Computed values

When I41/a SrWO4(001) on P-4m2 Si3Ge(110) [diamond structure (100)] is calculated with r2SCAN+rVV10 with HSE06 band edges, the VBO (SrWO4 relative to Si3Ge) is -4.78 eV and the CBO (SrWO4 relative to Si3Ge) is 0.342 eV. We ran r2SCAN+rVV10 with HSE06 band edges on Pm-3m TbMg(110) on P4mm PbTiO3(100) (remark: this method failed a lab check: a barrier's change between two metals on one substrate; 4f levels left out) and found that its φBn is 0.166 eV and its φBp is 2.69 eV.